Simulation summary

## rhombohedral ScCuF₄ in R-3m
PW91 results
remark: doubtful
direction-averaged hole mass m_h (harmonic mean): 6.419 m₀

## TiO2 in P3221, +1.6% biaxial strain in the (0001) plane
GGA-PBEsol results
remark: doubtful
direction-averaged hole mass m_h (harmonic mean): 1.529 m₀
measured: unstrained TiO2 (anatase, I41/amd): hole mass 0.8 m_e

## tetragonal Ge₃SnTi₂O₉ in P4/mmm
GGA-PBE results
direction-averaged hole mass m_h (harmonic mean): 1.365 m₀

## monoclinic BiGaO₃ in C2/m
GGA-PBE results
direction-averaged hole mass m_h (harmonic mean): 0.739 m₀

## orthorhombic ordered W₀.₂₅Mo₀.₇₅S₂ in Imm2
GFN1-xTB (tight binding) results
remark: doubtful: it relaxed to a cell whose proportions differ from the given one's by over 8%
direction-averaged hole mass m_h (harmonic mean): 0.952 m₀
arithmetic mean of the Voigt and Reuss shear moduli: 27.92 GPa
Young's modulus (Voigt–Reuss–Hill average): 71.81 GPa
VRH Poisson's ratio: 0.286

## rhombohedral ordered Mg₀.₅Zn₀.₅S₀.₆₂₅Se₀.₃₇₅ in R3m, biaxial ε_∥ = -3%, (0001) plane
mBJ results
direction-averaged hole mass m_h (harmonic mean): 0.652 m₀

## monoclinic ordered Sc₀.₅In₀.₅N in Cm
GGA-PBE results
remark: doubtful
direction-averaged hole mass m_h (harmonic mean): 0.506 m₀

## rhombohedral Ga₆AlP₃As₄ in R3m, +2% equibiaxial strain in (0001), other strain components zero
RPBE results
direction-averaged hole mass m_h (harmonic mean): 0.175 m₀

## hexagonal cadmium sulfide in P6₃mc
DFT-LDA results
direction-averaged hole mass m_h (harmonic mean): 0.300 m₀
measured: CdS (wurtzite, zincblende): hole mass 0.8 m_e (300 K)

## Hf3N2O3 in Cmcm, +0.75% uniaxial strain along [001]
GGA-PBE results
direction-averaged hole mass m_h (harmonic mean): 0.941 m₀
strain energy: 0.571 meV atom⁻¹
uniaxial stress (tension positive): 1.898 GPa

## Y2TaNbO8 in C2, +1.5% uniaxial strain along [001], other dimensions held
r²SCAN results
direction-averaged hole mass m_h (harmonic mean): 1.755 m₀

## trigonal ordered Mg₀.₂₅Zn₀.₇₅S₀.₇₅Te₀.₂₅ in P3m1
GGA-PBEsol results
direction-averaged hole mass m_h (harmonic mean): 0.271 m₀
arithmetic mean of the Voigt and Reuss shear moduli: 25.74 GPa
Young's modulus (Voigt–Reuss–Hill average): 67.95 GPa
C11: 99.82 GPa
C12: 47.56 GPa